According to ωB97M(2)//PBE0-D3(BJ), the gas-phase reaction GeH3(vinyl) → GeH4 + C2H2 (remark: not checked against measurements) has a one-step enthalpy of the transition state relative to the reactants at 298 K of 388.8 kJ mol⁻¹.
According to ωB97M-V//ωB97X-D3(BJ), the gas-phase reaction CoCp(CO) + B(OH)(OSiH3)2 → CoH(OB(OSiH3)2)Cp(CO) (second reactant: a molecular model of boron's hydroxyl; surface modeled: silica) (remark: not checked against measurements) has an activation enthalpy at 298 K relative to the separated reactants on the triplet surface of 124.1 kJ mol⁻¹.
At the CCSD(T)//PBE0-D3(BJ) level, the gas-phase reaction BCl2(NiPr2) → BHCl2 + iPrN=CMe2 (remark: not checked against measurements) shows a one-step enthalpy of the transition state relative to the reactants at 298 K of 213.8 kJ mol⁻¹.
According to r²SCAN-D4//PBE0-D3(BJ), the gas-phase reaction SiH3(NsBu2) + HF → SiH3F + HNsBu2 (remark: not checked against measurements; the barrier from the reactants' complex may be much higher) has a Δ‡H (one step, 298 K, from separated reactants) of -6.0 kJ mol⁻¹.